* gaseous AuMe3, name: trimethylgold: CCSD(T)//ωB97X-D3(BJ) (remark: not checked against measurements) vertical ionisation energy (VIE) 8.58 eV, first adiabatic ionization energy 8.14 eV, electron affinity (vertical) 0.91 eV, EA_adiab 1.24 eV, vertical detachment energy of the anion 1.54 eV
* interstitial N2 molecule in 1:3:2 amorphous In-Ga-Zn oxide (ratio In:Ga:Zn), charge 0, incorporated as molecular N2, both N ends free of metal bonds: r2SCAN (remark: a learned potential made the glass) d(N–N) 1.095 Å, highest harmonic wavenumber of the defect with the host atoms frozen 2374 cm^-1, average Bader charge of those N atoms -0.05 e
* a-In-Ga-O (cation ratio In:Ga = 3:1), O atom (bonded to 1 In and 2 Ga; 2.69 Å from the defect) at an O vacancy holding one H (charge +1; as H on metal; the missing O was bonded to 3 In and 1 Ga; nearest metals In at 2.0 Å, In at 2.2 Å, In at 2.3 Å, Ga at 2.9 Å and In at 3.7 Å): r2SCAN (remark: such values missed their lab check; a learned potential made the glass) oxygen-17 quadrupolar coupling C_Q 6.44 MHz, EFG tensor asymmetry 0.24
* hydroxylated monoclinic HfO2 (-111) facet with 2.3 terminal OH and 2.3 μ-OH groups per nm², Hf atom (in C12H14Hf; bonded to 10 C, and to 2 O of the surface) of the adsorbed product of the step O-H* + O-Hf(MeCp)2(OMe)* → (O)2Hf(MeCp)2* + MeOH (earlier: Hf(MeCp)2Me(OMe) binds at O-H and loses Me as CH4), areal coverage of 0.76 per square nanometer: r2SCAN ΔSCF on r2SCAN+rVV10 geometries (remark: its lab check passed, but had no case like this; the product may have lower forms; less sure for a transition metal in a compound) Hf 4f7/2 CLS relative to the substrate component -0.04 eV, Hf 4f7/2 XPS shift due to initial-state effects, measured from the substrate's own peak 0.15 eV, Hf 4f7/2 final-state shift vs. the substrate line -0.19 eV
* Si-doped Pca21 ZrO2, 12.5% of cation sites, with (100)-layered dopants occupying adjacent cation planes in sequence, no applied stress, Zr28Si4O64 model cell, single-domain crystal, axis convention: 1 the longest axis, 3 parallel to P on the fluorite-referenced branch: HSE06 (remark: not checked against measurements) 31 component of the piezoelectric strain tensor d -2.0 pm/V, 32 component of the piezoelectric strain tensor d -2.4 pm/V, 15 component of the piezoelectric strain tensor d -1.7 pm/V, 24 component of the piezoelectric strain tensor d 11.0 pm/V
* the gas-phase dissociation MoO2(OMe)2⁺ → MoO(OMe)2⁺ + O: ωB97M-V//ωB97X-D3(BJ) (remark: not checked against measurements) dissociation energy at 0 K 3.45 eV
* aqueous conversion of [RuF4(OH)(H2O)]²⁻ (octahedral, doublet) to [RuF4(OH)]²⁻ (square pyramidal, quartet), equation balanced using liquid H2O: ωB97M-V/SMD//B3LYP-D4 with no outer waters (remark: not checked against measurements) standard Gibbs energy change (ΔG°, 25 °C) 50.9 kJ mol⁻¹
* bare Si(100), with buckled dimers (p(2×2)) versus amorphous Si2N2O with 1.7 NH2, 3.4 OH and 3.4 NH per nm², initial uptake of SiCl4 with no inhibitor, precursor pressure of 10 Pa: transition-state theory on optB88-vdW//r2SCAN+rVV10 (no better than guessing on published processes) (remark: r2SCAN+rVV10 missed its lab check on sticking probabilities; first steps on ideal surfaces, not a film's selectivity; one patch of a glass that a learned potential made; the slab has a lower form; this approach missed its lab check on selectivity; uptake on bare Si may be too low) log10 uptake rate ratio (bare Si to Si2N2O) at 400 °C 2.4, log10 uptake rate ratio (bare Si to Si2N2O) at 500 °C 2.2, log10 uptake rate ratio (bare Si to Si2N2O) at 600 °C 1.3
* I-atom loss on electron ionization of gaseous CHClI2 (products: CHClI⁺ + I + 2 e⁻): r2SCAN-D4//ωB97X-D3(BJ) thermochemical onset at 0 K 9.74 eV
* amorphous Al2O3 with 7.2 OH per nm², reaction O-H* + SiMe2(C2H4CF3)(NMe2) → O-SiMe2(C2H4CF3)* + HNMe2 (SiMe2(C2H4CF3)(NMe2) = (dimethylamino)dimethyl(3,3,3-trifluoropropyl)silane), 1.11 nm² cell: rev-vdW-DF2//r2SCAN+rVV10 (remark: not checked against measurements; one patch of a glass that a learned potential made; the slab has a lower form) reaction energy from the separated reactants to the separated products -1.09 eV
* cubic Mg3TiNi2 (space group Fd-3m, no. 227), cell and coordinates from the r²SCAN meta-GGA: PBEsol G/A (ballistic) across (001) 0.321 ×10¹⁵ S/m², G/A (ballistic) across (110) 0.326 ×10¹⁵ S/m², G/A (ballistic) across (111) 0.335 ×10¹⁵ S/m²
* hexagonal wurtzite GaN containing scandium on 41.7% of cation sites, arranged as whole columns along [0001], Ga28Sc20N48 supercell, zero stress: PBEsol unit-cell parameter a 3.334 Å, cell length c 5.163 Å
* hydrogen interstitial defect in amorphous In-Ga-Zn oxide of metal composition In:Ga:Zn = 2:1:3, +1 charge state, OH with O bonded to Zn (2.08 Å) and In×2 (2.20/2.28 Å), d(H···O) = 1.98 Å to the next O: r2SCAN (remark: a learned potential made the glass; this method's wavenumbers just missed their lab check) ν_O-H (harmonic) 3503 cm^-1, interatomic distance of the O–H bond 0.979 Å, H Bader charge 0.62 e
* 4H-SiC (space group P63mc, no. 186), carbon–silicon divacancy (Vac_C–Vac_Si), hk configuration, C(h) and Si(k) sites, total magnetic moment 0 μ_B for q = -2 and 1 μ_B for q = -3: r2SCAN (remark: one charge would lose its carrier to a band; such values missed their lab check) emission FWHM at 0 K for hole capture in charge state -3 0.33 eV
* low-density amorphous structure of InGaZnO4 at 5.53 grams per cubic centimetre, O atom (bonded to 1 In and 2 Ga; 2.63 Å from the defect) at interstitial H (charge -1; as a hydroxyl; nearest metals Ga at 2.4 Å, In at 2.8 Å, In at 2.8 Å, Ga at 2.9 Å and Zn at 2.9 Å): LAK on r2SCAN geometries (remark: such values missed their lab check; a learned potential made the glass; it may ionize in a larger cell; metals trap two of the electrons, and in HSE06 such forms are almost never as stable as charge +1; includes a lasting rearrangement of the glass) oxygen-17 quadrupolar coupling C_Q 4.08 MHz
* orthorhombic TiSi2 (space group Cmcm, no. 63), randomly located oxygen interstitial defects (O_i), 6.1 for every 100 atomic sites of the perfect crystal: PBEsol root-mean-square displacement of atoms from their ideal lattice positions 0.16 Å, largest principal strain against the perfect crystal at equal volume (in any cell, uncertain by up to 2 points) 1.5 %, average interstitial–Si coordination number 1.6, average interstitial–Ti coordination number 3